PBEsol ΔSCF on HSE06 geometries predicts that a Si atom (bonded to 3 O at 1.61 to 1.64 Å and 1 Si at 2.31 Å; 1.5 Å from the defect's centre; 2.1 Å into the amorphous SiO2 from the interface) at an O vacancy (charge 0; 2.5 Å into the amorphous SiO2 from the interface) in a stack of SiO2 film on the Si(110) substrate (remark: atoms' shifts narrowly missed their lab check; one small model of the interface; the frozen core made Si's shifts 12% too large in test molecules) has a Si 2p binding energy shift with respect to the same atom without the defect of -0.74 eV, an initial-state Si 2p binding energy shift relative to the same atom in the defect-free structure of -0.35 eV and a Si 2p ΔBE, final-state part (with defect minus without, same atom) of -0.39 eV.